Q: What does DFT-r2SCAN give for orthorhombic niobium tungsten silicide (NbWSi) [Pnma]?
A: The interband ε_2 at 3 eV is 18 and the interband ε_2 at 5 eV is 11.

Q: What does DFT-r2SCAN give for vlasovite (Na2ZrSi4O11) [C2/c]?
A: The m_e* at 3° from [101] is 0.57 m_0, the electron effective mass m_e* along the b direction is 0.70 m_0 and the m_e* at 18° from [10−1] is 0.73 m_0.